Compound; Space group; Method; V/N [Å3/atom]
Pb4SiS5; P1; r2SCAN; 27.5
Ca2CdO3; Cmcm; r2SCAN; 16.0
Ca2Cl5Cs; P-1; r2SCAN+rVV10; 35.2
Ba4Cs2Ge6Hf2N17Sc20; I4/mmm; r2SCAN; 17.8
NaZr2TaN4; R-3m; r2SCAN; 12.2
BaGeNa2Te4; I-42m; PBEsol; 34.3
AuO4V; Imma; r2SCAN; 12.5
GdH6NaRb2; Fm-3m; r2SCAN; 18.8
Pt8Pb; I4/mmm; r2SCAN; 16.1
GdO4Pa; I4_1/amd; r2SCAN; 13.2
Lu15O48PbReW7; P1; r2SCANh; 12.0
Ba12In3O4; Im-3; r2SCAN+rVV10; 34.7
AlLiSb2Se2Sr3; P2_1/c; r2SCAN; 29.4
AgLaOTe; P4/nmm; r2SCAN+rVV10; 22.0
MnO7P2; P2_1; r2SCAN+U; 11.9
GeN7Sc7; P4/mmm; r2SCAN; 12.1